{"formula": "BiSbI6", "sg": "R-3", "xc": "PBE+D3", "remark": "doubtful: it includes the strain energy of another functional's geometry", "formation energy referenced to the R-3 phases of BiI3 and SbI3 [meV atom⁻¹]": 0.369}